r2SCAN+rVV10 predicts that one N2 molecule in glassy HfO2 (at one cell's bottleneck, in a ring of 4 Hf and 4 O atoms, centred 1.88 Å from the nearest atom of the undisturbed glass, closest contact N to O 2.24 Å, at the transition state) (remark: a learned potential made the glass; bonds of the glass change; for the intact gas, which may also react with the glass; a lower path may be missing) has a harmonic wavenumber of the guest with the glass held still (highest mode) of 2310 cm-1, a harmonic wavenumber of the guest with the glass held still (2nd highest mode) of 390 cm-1, a harmonic wavenumber of the guest with the glass held still (3rd highest mode) of 310 cm-1, a harmonic wavenumber of the guest with the glass held still (4th highest mode) of 290 cm-1 and a harmonic wavenumber of the guest with the glass held still (5th highest mode) of 230 cm-1.
r2SCAN+rVV10 predicts that one HF molecule in porous methylated silica glass (SiCOH) containing two CH3 groups per three Si (modeled by Si27C18O45H54) (at one cell's bottleneck, centred 2.59 Å from the nearest atom of the undisturbed glass, closest contact H to O 2.27 Å, at the transition state) (remark: the glass is a bond-switching model; a lower path may be missing) has a harmonic wavenumber of the guest with the glass held still (highest mode) of 3960 cm-1, a harmonic wavenumber of the guest with the glass held still (2nd highest mode) of 450 cm-1, a harmonic wavenumber of the guest with the glass held still (3rd highest mode) of 100 cm-1, a harmonic wavenumber of the guest with the glass held still (4th highest mode) of 90 cm-1 and a harmonic wavenumber of the guest with the glass held still (5th highest mode) of 70 cm-1.
r2SCAN+rVV10 gives one HCl molecule in methyl-terminated OSG (SiCOH) with Me/Si = 1.0 (Si22C22O33H66 cell) (at one cell's lowest site, centred 2.17 Å from the nearest atom of the undisturbed glass, closest contact H to O 1.88 Å, at rest) (remark: the glass is a bond-switching model) a harmonic wavenumber of the guest with the glass held still (highest mode) of 2600 cm-1, a harmonic wavenumber of the guest with the glass held still (2nd highest mode) of 570 cm-1, a harmonic wavenumber of the guest with the glass held still (3rd highest mode) of 440 cm-1, a harmonic wavenumber of the guest with the glass held still (4th highest mode) of 110 cm-1, a harmonic wavenumber of the guest with the glass held still (5th highest mode) of 80 cm-1 and a harmonic wavenumber of the guest with the glass held still (6th highest mode) of 50 cm-1.
r2SCAN+rVV10 gives one He atom in glassy SiO2 (at one cell's lowest site, centred 3.03 Å from the nearest atom of the undisturbed glass, closest contact He to O 3.04 Å, at rest) (remark: a learned potential made the glass) a harmonic wavenumber of the guest with the glass held still (highest mode) of 110 cm-1 and a harmonic wavenumber of the guest with the glass held still (2nd highest mode) of 60 cm-1.
r2SCAN+rVV10 predicts that one NH3 molecule in H-free amorphous silicon oxycarbide with 9 at.% C (Si42C10O64 model) (at one cell's bottleneck, in a ring of 9 Si and 9 O atoms, centred 2.38 Å from the nearest atom of the undisturbed glass, closest contact H to O 2.22 Å, at the transition state) (remark: the glass is a bond-switching model; for the intact gas, which may also react with the glass) has a harmonic wavenumber of the guest with the glass held still (highest mode) of 3640 cm-1, a harmonic wavenumber of the guest with the glass held still (2nd highest mode) of 3620 cm-1, a harmonic wavenumber of the guest with the glass held still (3rd highest mode) of 3510 cm-1, a harmonic wavenumber of the guest with the glass held still (4th highest mode) of 1650 cm-1, a harmonic wavenumber of the guest with the glass held still (5th highest mode) of 1640 cm-1 and a harmonic wavenumber of the guest with the glass held still (6th highest mode) of 1140 cm-1.
r2SCAN+rVV10 predicts that one Xe atom in glassy Si4O5N2 (at one cell's lowest site, centred 3.16 Å from the nearest atom of the undisturbed glass, closest contact Xe to O 3.22 Å, at rest) (remark: a learned potential made the glass) has a harmonic wavenumber of the guest with the glass held still (highest mode) of 90 cm-1, a harmonic wavenumber of the guest with the glass held still (2nd highest mode) of 50 cm-1 and a harmonic wavenumber of the guest with the glass held still (3rd highest mode) of 40 cm-1.
r2SCAN+rVV10 predicts that one HF molecule in SiOCN glass (H atomic fraction 11%, model stoichiometry Si40O40N18C10H14) (at one cell's lowest site, centred 1.83 Å from the nearest atom of the undisturbed glass, closest contact H to N 1.45 Å, at rest) (remark: the glass is a bond-switching model; for the intact gas, which may also react with the glass) has a harmonic wavenumber of the guest with the glass held still (highest mode) of 2020 cm-1, a harmonic wavenumber of the guest with the glass held still (2nd highest mode) of 1150 cm-1, a harmonic wavenumber of the guest with the glass held still (3rd highest mode) of 1130 cm-1, a harmonic wavenumber of the guest with the glass held still (4th highest mode) of 310 cm-1, a harmonic wavenumber of the guest with the glass held still (5th highest mode) of 190 cm-1 and a harmonic wavenumber of the guest with the glass held still (6th highest mode) of 120 cm-1.
r2SCAN+rVV10 predicts that one H2O molecule in hydrogenated amorphous silicon carbonitride (SiCN:H) with 21% H (modelled as Si46N32C26H28) (at one cell's lowest site, centred 2.02 Å from the nearest atom of the undisturbed glass, closest contact H to H 1.67 Å, at rest) (remark: the glass is a bond-switching model; bonds of the glass change; for the intact gas, which may also react with the glass) has a harmonic wavenumber of the guest with the glass held still (7th highest mode) of 480 cm-1, a harmonic wavenumber of the guest with the glass held still (8th highest mode) of 240 cm-1 and a harmonic wavenumber of the guest with the glass held still (9th highest mode) of 200 cm-1.
r2SCAN+rVV10 predicts that one CH4 molecule in a-SiN:H with 20 at.% H (Si44N62H26 model) (at one cell's bottleneck, in a ring of 6 Si and 6 N atoms, centred 1.58 Å from the nearest atom of the undisturbed glass, closest contact H to H 1.75 Å, at the transition state) (remark: the glass is a bond-switching model) has a harmonic wavenumber of the guest with the glass held still (13th highest mode) of 500 cm-1 and a harmonic wavenumber of the guest with the glass held still (14th highest mode) of 340 cm-1.
r2SCAN+rVV10 gives one N2 molecule in glassy HfSiO4 (at one cell's bottleneck, in a ring of 3 Hf, 4 Si and 7 O atoms, centred 1.52 Å from the nearest atom of the undisturbed glass, closest contact N to Hf 2.27 Å, at the transition state) (remark: a learned potential made the glass) a harmonic wavenumber of the guest with the glass held still (highest mode) of 2520 cm-1, a harmonic wavenumber of the guest with the glass held still (2nd highest mode) of 430 cm-1, a harmonic wavenumber of the guest with the glass held still (3rd highest mode) of 380 cm-1, a harmonic wavenumber of the guest with the glass held still (4th highest mode) of 240 cm-1 and a harmonic wavenumber of the guest with the glass held still (5th highest mode) of 210 cm-1.
r2SCAN+rVV10 gives one HCl molecule in Si32C16O48H32 supercell representing OSG (SiCOH) with one CH2 bridge per three oxygen bridges (at one cell's bottleneck, in a ring of 9 Si, 3 C and 6 O atoms, centred 0.81 Å from the nearest atom of the undisturbed glass, closest contact H to O 1.61 Å, at the transition state) (remark: the glass is a bond-switching model; the top is approximate, as no saddle converged) a harmonic wavenumber of the guest with the glass held still (highest mode) of 2410 cm-1, a harmonic wavenumber of the guest with the glass held still (2nd highest mode) of 720 cm-1, a harmonic wavenumber of the guest with the glass held still (3rd highest mode) of 480 cm-1, a harmonic wavenumber of the guest with the glass held still (4th highest mode) of 230 cm-1 and a harmonic wavenumber of the guest with the glass held still (5th highest mode) of 200 cm-1.
r2SCAN+rVV10 predicts that one CH4 molecule in non-crystalline SiC hydrogenated to 42 at.% H (cell formula Si40C44H60) (at one cell's lowest site, centred 2.24 Å from the nearest atom of the undisturbed glass, closest contact H to H 2.03 Å, at rest) (remark: the glass is a bond-switching model) has a harmonic wavenumber of the guest with the glass held still (highest mode) of 3200 cm-1, a harmonic wavenumber of the guest with the glass held still (2nd highest mode) of 3180 cm-1, a harmonic wavenumber of the guest with the glass held still (3rd highest mode) of 3150 cm-1, a harmonic wavenumber of the guest with the glass held still (4th highest mode) of 3040 cm-1, a harmonic wavenumber of the guest with the glass held still (5th highest mode) of 1540 cm-1 and a harmonic wavenumber of the guest with the glass held still (6th highest mode) of 1530 cm-1.
r2SCAN+rVV10 gives one HF molecule in borophosphosilicate glass (Si28B6P4O75, B:P:Si = 3:2:14) (at one cell's bottleneck, in a ring of 6 Si, 1 B and 7 O atoms, centred 1.99 Å from the nearest atom of the undisturbed glass, closest contact H to O 1.60 Å, at the transition state) (remark: the glass is a bond-switching model; for the intact gas, which may also react with the glass) a harmonic wavenumber of the guest with the glass held still (highest mode) of 3420 cm-1, a harmonic wavenumber of the guest with the glass held still (2nd highest mode) of 850 cm-1, a harmonic wavenumber of the guest with the glass held still (3rd highest mode) of 590 cm-1, a harmonic wavenumber of the guest with the glass held still (4th highest mode) of 330 cm-1 and a harmonic wavenumber of the guest with the glass held still (5th highest mode) of 270 cm-1.
r2SCAN+rVV10 gives one HF molecule in hydrogenated amorphous silicon carbonitride (a-SiCN:H, 39 at.% H, Si36N22C28H54 cell) (at one cell's lowest site, centred 1.76 Å from the nearest atom of the undisturbed glass, closest contact H to N 1.41 Å, at rest) (remark: the glass is a bond-switching model; for the intact gas, which may also react with the glass) a harmonic wavenumber of the guest with the glass held still (highest mode) of 1580 cm-1, a harmonic wavenumber of the guest with the glass held still (2nd highest mode) of 1210 cm-1, a harmonic wavenumber of the guest with the glass held still (3rd highest mode) of 1180 cm-1, a harmonic wavenumber of the guest with the glass held still (4th highest mode) of 330 cm-1, a harmonic wavenumber of the guest with the glass held still (5th highest mode) of 150 cm-1 and a harmonic wavenumber of the guest with the glass held still (6th highest mode) of 110 cm-1.
r2SCAN+rVV10 predicts that one CH4 molecule in phosphosilicate glass with one P to eight Si (modelled as Si32P4O74) (at one cell's lowest site, centred 3.27 Å from the nearest atom of the undisturbed glass, closest contact H to O 2.67 Å, at rest) (remark: the glass is a bond-switching model) has a harmonic wavenumber of the guest with the glass held still (13th highest mode) of 130 cm-1, a harmonic wavenumber of the guest with the glass held still (14th highest mode) of 100 cm-1 and a harmonic wavenumber of the guest with the glass held still (15th highest mode) of 70 cm-1.
r2SCAN+rVV10 predicts that one H2O molecule in H12Si108 model of a-Si:H with 10% H (at one cell's bottleneck, in a ring of 10 Si atoms, centred 1.96 Å from the nearest atom of the undisturbed glass, closest contact O to Si 1.94 Å, at the transition state) (remark: a learned potential made the glass; bonds of the glass change; for the intact gas, which may also react with the glass; the gas is partly an ion, which semilocal DFT favours; a lower path may be missing) has a harmonic wavenumber of the guest with the glass held still (highest mode) of 2960 cm-1, a harmonic wavenumber of the guest with the glass held still (2nd highest mode) of 2560 cm-1, a harmonic wavenumber of the guest with the glass held still (3rd highest mode) of 1390 cm-1, a harmonic wavenumber of the guest with the glass held still (4th highest mode) of 730 cm-1, a harmonic wavenumber of the guest with the glass held still (5th highest mode) of 650 cm-1 and a harmonic wavenumber of the guest with the glass held still (6th highest mode) of 400 cm-1.
r2SCAN+rVV10 gives one Ar atom in glassy Al3O3N (at one cell's bottleneck, in a ring of 6 Al, 2 N and 4 O atoms, centred 0.66 Å from the nearest atom of the undisturbed glass, closest contact Ar to Al 2.27 Å, at the transition state) (remark: a learned potential made the glass; bonds of the glass change) a harmonic wavenumber of the guest with the glass held still (highest mode) of 380 cm-1 and a harmonic wavenumber of the guest with the glass held still (2nd highest mode) of 220 cm-1.
r2SCAN+rVV10 predicts that one H2 molecule in glassy TiO2 (at one cell's lowest site, centred 2.49 Å from the nearest atom of the undisturbed glass, closest contact H to O 2.33 Å, at rest) (remark: a learned potential made the glass) has a harmonic wavenumber of the guest with the glass held still (highest mode) of 4310 cm-1, a harmonic wavenumber of the guest with the glass held still (2nd highest mode) of 570 cm-1, a harmonic wavenumber of the guest with the glass held still (3rd highest mode) of 540 cm-1, a harmonic wavenumber of the guest with the glass held still (4th highest mode) of 500 cm-1, a harmonic wavenumber of the guest with the glass held still (5th highest mode) of 470 cm-1 and a harmonic wavenumber of the guest with the glass held still (6th highest mode) of 390 cm-1.
r2SCAN+rVV10 gives one H2O molecule in amorphous Al2SiO5 (at one cell's lowest site, centred 2.23 Å from the nearest atom of the undisturbed glass, closest contact H to O 1.61 Å, at rest) (remark: a learned potential made the glass; bonds of the glass change; for the intact gas, which may also react with the glass) a harmonic wavenumber of the guest with the glass held still (7th highest mode) of 430 cm-1, a harmonic wavenumber of the guest with the glass held still (8th highest mode) of 250 cm-1 and a harmonic wavenumber of the guest with the glass held still (9th highest mode) of 190 cm-1.
r2SCAN+rVV10 gives one Kr atom in non-crystalline SiO2 with 1 mol of OH per 6 mol of Si (simulation cell Si36O75H6) (at one cell's lowest site, centred 3.48 Å from the nearest atom of the undisturbed glass, closest contact Kr to O 3.50 Å, at rest) (remark: the glass is a bond-switching model) a harmonic wavenumber of the guest with the glass held still (highest mode) of 50 cm-1, a harmonic wavenumber of the guest with the glass held still (2nd highest mode) of 30 cm-1 and a harmonic wavenumber of the guest with the glass held still (3rd highest mode) of 20 cm-1.
r2SCAN+rVV10 gives one N2 molecule in hydrogenated amorphous carbon (a-C:H, 36 at.% H, C96H54 cell) (at one cell's bottleneck, in a ring of 17 C atoms, centred 1.58 Å from the nearest atom of the undisturbed glass, closest contact N to H 2.01 Å, at the transition state) (remark: the glass is a bond-switching model; for the intact gas, which may also react with the glass) a harmonic wavenumber of the guest with the glass held still (highest mode) of 2430 cm-1, a harmonic wavenumber of the guest with the glass held still (2nd highest mode) of 340 cm-1, a harmonic wavenumber of the guest with the glass held still (3rd highest mode) of 270 cm-1, a harmonic wavenumber of the guest with the glass held still (4th highest mode) of 250 cm-1 and a harmonic wavenumber of the guest with the glass held still (5th highest mode) of 220 cm-1.
r2SCAN+rVV10 gives one H2O molecule in amorphous HfAl2O5 (at one cell's lowest site, centred 2.1 Å from the nearest atom of the undisturbed glass, closest contact H to O 1.38 Å, at rest) (remark: a learned potential made the glass; bonds of the glass change; for the intact gas, which may also react with the glass) a harmonic wavenumber of the guest with the glass held still (highest mode) of 3640 cm-1, a harmonic wavenumber of the guest with the glass held still (2nd highest mode) of 2130 cm-1, a harmonic wavenumber of the guest with the glass held still (3rd highest mode) of 1540 cm-1, a harmonic wavenumber of the guest with the glass held still (4th highest mode) of 1190 cm-1, a harmonic wavenumber of the guest with the glass held still (5th highest mode) of 890 cm-1 and a harmonic wavenumber of the guest with the glass held still (6th highest mode) of 730 cm-1.
r2SCAN+rVV10 gives one triplet O2 molecule in FSG dielectric (SiOF) with [F] = 7 at.% (Si36F8O68) (at one cell's bottleneck, in a ring of 8 Si and 8 O atoms, centred 2.46 Å from the nearest atom of the undisturbed glass, closest contact O to O 2.63 Å, at the transition state) (remark: the glass is a bond-switching model; the search can miss sites where the gas takes an electron or reacts; the top is approximate, as no saddle converged) a harmonic wavenumber of the guest with the glass held still (highest mode) of 1620 cm-1, a harmonic wavenumber of the guest with the glass held still (2nd highest mode) of 230 cm-1, a harmonic wavenumber of the guest with the glass held still (3rd highest mode) of 160 cm-1, a harmonic wavenumber of the guest with the glass held still (4th highest mode) of 90 cm-1 and a harmonic wavenumber of the guest with the glass held still (5th highest mode) of 90 cm-1.